Computed values

calcium gadolinium aluminum oxide (space group I4mm, #107) / DFT (r2SCAN) / magnetization M 0.00 μB per atom